Calculated properties

Crystal & Space group & Theory & Result \\
\hline
BaSrOTe & Cmcm & r2SCAN+rVV10 & E above hull 96 meV/atom; cohesive energy E$_{c}$ 4.86 eV/atom; crystal density 5.04 g/cm3; formation energy per atom including spin-orbit coupling -2.479 eV/atom \\
MgZr$_{3}$C & Pm$\bar{3}$m & r2SCAN & elastic stiffness C11 263 GPa; elastic stiffness C12 55.2 GPa; elastic stiffness C44 80.3 GPa \\